At the r2SCAN meta-GGA level, an In atom (bonded to 5 O; 2.74 Å from the defect) at an O vacancy holding one H (charge -1; as H on metal; the missing O was bonded to 1 Ga and 3 Zn; nearest metals Zn at 1.6 Å, Zn at 1.8 Å, Ga at 1.9 Å, Zn at 2.0 Å and In at 3.4 Å) in amorphous-phase InGaZnO₄ (remark: not checked against measurements; a learned potential made the glass; metals trap two of the electrons, and in HSE06 such forms are almost never as stable as charge +1; without the cell's charged background, about 0.2 eV higher per unit of positive charge; with the core hole its sign may differ) shows a ΔEB(In 1s, initial state) with respect to the pristine-film In average of 0.36 eV and an initial-state In 1s core-level binding energy shift relative to the same atom in the defect-free structure of 0.05 eV.
According to DFT (PBEsol), a 5-atom Zn cluster on Ru(0001), with a quarter layer of O in hcp hollows (2×2) (unreacted with the surface) (remark: the same calculation in r2SCAN+rVV10 missed its lab check; a larger cell may hold a lower, longer shape; rests on an intact structure that is metastable against reacting with the surface) has a total energy difference, heaped or upright configuration minus flat-lying configuration of 0.71 eV.
According to binary-encounter-Bethe (BEB) theory on Hartree-Fock orbitals with an ωB97M-V threshold, gaseous Mg(OH)(hfac) (name: (hexafluoroacetylacetonato)(hydroxo)magnesium) (remark: this method missed its lab check) has a maximum total electron-impact ionization cross section of 18.3 Å².
At the r2SCAN ΔSCF on r2SCAN+rVV10 geometries level, a surface In atom (bonded to 5 O, and to O of the adsorbate; 1.2 Å below the adsorbate-free surface's top heavy atom; In-O 2.09 to 2.48 Å, In-adsorbate O 2.12 Å) beside intact adsorbed HCOOH on hydroxylated cubic bixbyite In₂O₃(111) (3.4 bridging OH/nm²) (surface coverage 0.56 nm⁻²) (remark: at best metastable, as a reacted form is lower) shows an In 3d5/2 relative binding energy (substrate line set to zero) of 0.53 eV, a ΔBE_initial(In 3d5/2) vs. substrate peak of 0.36 eV and a final-state relaxation term in BE(In 3d5/2) − BE(substrate In 3d5/2) of 0.17 eV.
At the LAK + Landauer transport level, the Cl-substituted Σ5 (210)[001] STGB (Al site) of CsCl-type RuAl (0.84 solute atoms/nm²) (remark: the same calculation in r2SCAN missed its lab check on pure metals' clean boundaries; may not be converged) shows a change in specific resistance relative to the clean grain boundary of -0.030 fΩ m², a RA of 1.92 fΩ m², a mean electron reflection probability of 71.8 % and a Landauer conductance per unit area of 0.3748 ×10¹⁵ S/m².
At the r2SCAN+rVV10 level, the reaction La-O + H2O → La-OH + H-O of one molecule with one La-O bond in amorphous La2O3 (at one 2.35 Å bond picked as typical, with the attacked La bonded to 6 O, and the leaving O to 4 La at angles of 92°, 100° and 159° to the bond) (remark: this method missed its lab check on reaction energies; a learned potential made the glass; other bonds change too; the search is unsure in glasses with a metal; the molecule splits at another bond first; the attacked bond doesn't fully break) shows a ΔrE relative to the infinitely separated molecule and glass, negative if exoergic of -1.75 eV.
At the r2SCAN meta-GGA level, an O vacancy with one H 3.4 Å away (charge 0; as H on metal; the missing O was bonded to 3 In and 1 Ga; the metals nearest to the vacant site are In at 1.6 Å, Ga at 2.2 Å, In at 2.3 Å, In at 3.3 Å and Ga at 3.6 Å) in a-InGaO (In:Ga = 1:1) (remark: not checked against measurements; a learned potential made the glass; this form is never the stable one in HSE06) shows a standard deviation σ of the entire In, Ga and H hyperfine pattern in ESR of 349.5 mT, a second-moment width √M2 of the full In, Ga and H ESR hyperfine envelope omitting the nucleus with the largest share of M2 of 76.1 mT and a spin participation ratio (as a fraction of a cell of about 180 atoms) of 0.040.
At the rev-vdW-DF2 level, the transition state for diffusion of P into the Al/Sc-terminated Al3Sc(111) surface (1.1 P atoms/nm², between its most stable site on the surface and that up to 2.15 Å deep) (remark: the saddle leads to a state with a displaced host atom) shows a height of P relative to the top atomic plane of the clean surface of -1.43 Å, a minimum P–Al interatomic distance of 2.32 Å, a minimum P–Sc interatomic distance of 2.66 Å and a Bader charge of the phosphorus atom of -2.36 e.
At the HISS level, silver on the germanium site in rutile GeO₂ (space group P4₂/mnm) (spin-polarized, total moment 0 μB at charge state +1 and 1 μB at charge state 0, not the lowest-energy structure but a metastable one at charge state +1) (remark: such values missed their lab check) shows a reorganisation energy λ for q = +1, starting at the q = 0 equilibrium geometry of 0.96 eV, a SHR in charge state +1, from the geometry of charge state 0 of 13, an effective harmonic phonon energy of the q = +1 potential energy curve in the +1/0 configuration coordinate diagram of 65 meV, a reorganisation energy λ for q = 0, starting at the q = +1 equilibrium geometry of 1.05 eV, a SHR in charge state 0, from the geometry of charge state +1 of 14 and an effective harmonic phonon energy of the q = 0 potential energy curve in the +1/0 configuration coordinate diagram of 67 meV.
At the HSE06-D3(BJ)//r2SCAN+rVV10 with a ωB97M-V cluster correction level, the etch step F2(g) → F (on the site's own Si and its neighbour Si) + F (on the site's own Si), with the surface's Si-Si parted (the first reaction of F2 near the Si-Si back bond of (*Si)(*SiF)SiF2; once the site has reacted with 1 F2) on (110) surface of silicon with every outermost atom terminated by a single fluorine atom (A_cell = 1.25 nm²) (remark: r2SCAN+rVV10 missed its lab check on barriers; another bond may react more easily) shows a barrier height ΔE‡ above the adsorbed pre-reaction complex of 0.22 eV, a transition state energy ETS referenced to the free reactants of 0.12 eV, a reverse activation energy of 7.45 eV and a largest energy rise from any state to a later one on the reaction profile (overall barrier) of 0.22 eV.
According to DFT (PBEsol), diffusion of the interstitial N along the Σ3 (111)[1-10] symmetric tilt grain boundary in CsCl-type IrAl (remark: not checked against measurements) has a migration barrier in the easiest direction minus the bulk's, plus the segregation energy of -1.89 eV.
According to r2SCAN on r2SCAN+rVV10 geometries, intact adsorbed Hf(NEtMe)4 on F-terminated amorphous SiO₂ (4.1 F nm⁻²) (surface coverage 0.69 nm⁻²) (remark: one small patch, and a learned potential made the glass; the surface is metastable, as it has a lower form) has an E_vac(with adsorbate) − E_vac(without adsorbate) of -1.01 eV.